When cubic BaZrO3 (Pm-3m) (-2% uniaxial strain along [111]) is calculated with DFT (LDA), the E_strain is 4.306 meV/atom and the applied uniaxial stress (σ > 0 for tension) is -4.856 GPa.
We ran DFT-PBEsol on ordered Cs₀.₂₅Rb₀.₇₅H (Pm3̄m) (uniaxial [110] strain of +0.75%) and found that its E_strain is 0.069 meV/atom and its applied uniaxial stress (σ > 0 for tension) is 0.142 GPa.
When Rb₂GeS₃ (C2/m) (biaxial ε∥ = -1%, (100) plane) is calculated with DFT-PBE, the E_strain is 1.065 meV/atom and the average in-plane normal stress (+ tensile, − compressive) is -0.327 GPa.
When In2GaAlO6 (R3) (-0.8% biaxial strain in the (0001) plane) is calculated with DFT-PBE, the E_strain is 1.877 meV/atom and the average in-plane normal stress (+ tensile, − compressive) is -3.104 GPa.
When a two-dimensional crystal of SnO (uniaxial strain εxx = -1%, x ∥ shortest lattice vector) is calculated with SevenNet-l3i5 (machine-learned potential), the E_strain is 0.068 meV/atom and the uniaxial stress (tension positive) is -0.059 N/m.
We ran PET-OMat-S (machine-learned potential) on AgAlTe₂ (P3̄m1) (+3% equibiaxial strain in (0001), other strain components zero) and found that its E_strain is 15.71 meV/atom and its average in-plane normal stress (+ tensile, − compressive) is 3.085 GPa.
When CoNi2Cu (R3m) (+2.4% uniaxial strain along [11-20]) is calculated with PET-OMat-S (machine-learned potential), the E_strain is 3.909 meV/atom and the applied uniaxial stress (σ > 0 for tension) is 4.566 GPa.
We ran BLYP on MgAg2SiS4 (I-4) (+4.5% biaxial strain in the (001) plane) and found that its E_strain is 13.92 meV/atom and its average in-plane normal stress (+ tensile, − compressive) is 2.051 GPa.
We ran DFT (r2SCAN) on YGaAl₂N₄ (C2/m) (+1% strain along [100], no Poisson relaxation) and found that its E_strain is 1.429 meV/atom and its applied uniaxial stress (σ > 0 for tension) is 4.714 GPa.
When Pd₅Cu₂ (C2/m) (shear strain of +3.6% between the [100] and [010] directions) is calculated with MEAM (force field), the E_strain is 4.565 meV/atom and the tangential stress is 2.979 GPa.
We ran PET-OMAD-S (machine-learned potential) on cubic Rb₂SiF₆ (uniaxial [001] strain of +1%) and found that its E_strain is 0.109 meV/atom and its applied uniaxial stress (σ > 0 for tension) is 0.214 GPa.
When zinc-blende GaAs (F-43m) (+4.5% uniaxial strain along [110], other dimensions held) is calculated with DFT (LDA), the E_strain is 18.07 meV/atom and the applied uniaxial stress (σ > 0 for tension) is 5.409 GPa.
When Sc2InGaO6 (R3) (-1.5% uniaxial strain along [1-100]) is calculated with PET-OMAD-S (machine-learned potential), the E_strain is 1.651 meV/atom and the applied uniaxial stress (σ > 0 for tension) is -3.035 GPa.
When NaMgNdHg (F4̄3m) (uniaxial [001] strain of +2%) is calculated with SevenNet-l3i5 (machine-learned potential) (remark: not the ground state), the E_strain is -0.004 meV/atom and the applied uniaxial stress (σ > 0 for tension) is -0.008 GPa.
We ran DFT (r2SCAN) on InAl₂P₃ (Pmm2) (uniaxial [010] strain of +2%) and found that its E_strain is 3.291 meV/atom and its applied uniaxial stress (σ > 0 for tension) is 2.364 GPa.
We ran DFT (r2SCAN) on HfZr₂TiO₈ (C222) (biaxial ε∥ = +2%, (001) plane) and found that its E_strain is 6.090 meV/atom and its average in-plane normal stress (+ tensile, − compressive) is 3.789 GPa.
When Pb₂ZrTiO₆ (Amm2) (uniaxial [100] strain of -1%) is calculated with SevenNet-l3i5 (machine-learned potential) (remark: doubtful: it relaxed to a cell whose proportions differ from the given one's by over 8%), the E_strain is 0.422 meV/atom and the applied uniaxial stress (σ > 0 for tension) is -0.891 GPa.
We ran DFT-PBEsol on CsLuC₂O₆ (C2/c) (+2% strain along [100], no Poisson relaxation) and found that its E_strain is 1.271 meV/atom and its applied uniaxial stress (σ > 0 for tension) is 1.769 GPa.
We ran PET-MAD-S 1.6 (machine-learned potential) on ordered NbAs₀.₅P₀.₅ (Imm2) (biaxial ε∥ = -0.5%, (001) plane) and found that its E_strain is 0.788 meV/atom and its average in-plane normal stress (+ tensile, − compressive) is -1.512 GPa.
We ran vdW-DF-C09 on SnBr₂ (Pnma) (biaxial ε∥ = -1.2%, (001) plane) and found that its E_strain is 0.828 meV/atom and its average in-plane normal stress (+ tensile, − compressive) is -0.401 GPa.
We ran PET-OMat-S (machine-learned potential) on NiPt₃GeSi₃ (Pm) (biaxial ε∥ = -1.2%, (010) plane) and found that its E_strain is 2.411 meV/atom and its average in-plane normal stress (+ tensile, − compressive) is -2.188 GPa.
When a two-dimensional crystal of SnBiSbTe₄ (strained +3% along both in-plane axes) is calculated with DFT (r2SCAN), the E_strain is 13.06 meV/atom and the avg. in-plane σ2D (tension > 0) is 2.780 N/m.
We ran PET-OMat-S (machine-learned potential) on W₂PtNi (Pmmm) (biaxial ε∥ = +1%, (001) plane) and found that its E_strain is 4.895 meV/atom and its average in-plane normal stress (+ tensile, − compressive) is 5.286 GPa.
We ran PET-OMat-S (machine-learned potential) on LiNiVO4 (Cmcm) (+3.6% shear strain between [010] and [100]) and found that its E_strain is 2.115 meV/atom and its tangential stress is 1.718 GPa.